First-principles data

Compound  Symmetry  Case  Functional  Remark  γ_surf [J/m²]  measured
ordered Mg0.5Cd0.5SnP2  No. 82  (105) facet  r2SCAN+rVV10  may be polar  1.02  -
L12 AgAu3  No. 221  (211) facet  r2SCAN  -  1.04  -
Y2Pt3In5  No. 36  (061) facet  r2SCAN  -  1.14  -
CuHg8Cd3Te12  P1  (100) surface  r2SCAN+rVV10  -  0.33  -
LaHgGa  P63mc  (10-12) surface  r2SCAN  -  0.94  -
Sr3Bi5  No. 43  (010) facet  r2SCAN  -  0.38  -
ramsdellite-type titanium dioxide  -  (101) facet  r2SCAN+rVV10  -  0.85  TiO2 (rutile, P42/mnm): mean surface energy = 2.2 J/m² (anhydrous surface)
AgCdGaTe3  No. 9  (101) facet  r2SCAN+rVV10  -  0.40  -
PrBi7Ti6O24  P1  (114) surface  r2SCAN  -  0.99  -
Pa3Pd7P4  No. 12  (10-1) facet  r2SCAN  -  1.30  -
aluminum selenide  No. 9  (110) facet  r2SCAN  may be polar  0.52  -
Ti2Sn  No. 189  (10-11) facet  r2SCAN  perhaps lowered by a distortion  1.31  -
Mo4Cr3  No. 139  (110) facet, nonmagnetic calculation  r2SCAN  -  2.98  -
La5B2N6  No. 12  (111) facet  r2SCAN  -  1.04  -
ordered GeSe0.75S0.25  No. 31  (110) facet  r2SCAN  -  0.15  -
pyrochlore cadmium pyroantimonate  -  (211) facet  r2SCAN  may be polar  1.75  -
LaCu2Ga3  No. 191  (11-20) facet  r2SCAN  -  1.07  -
Sc8Ti9PtB36  R-3m  (10-11) surface  r2SCAN  -  3.10  -
Zr3NiAs2  No. 62  (001) facet, nonmagnetic calculation  r2SCAN  -  1.71  -
LaPdCd2  Cmcm  (010) surface  r2SCAN  -  1.05  -
rubidium metatitanate  No. 63  (201) facet  r2SCAN+rVV10  -  0.60  -
Ba2ZrO3  No. 71  (105) facet  r2SCAN+rVV10  -  0.93  -
ordered PbTe0.8Se0.2  No. 166  (10-17) facet  r2SCAN+rVV10  -  0.40  -
CaAu  No. 63  (010) facet  r2SCAN+rVV10  -  0.75  -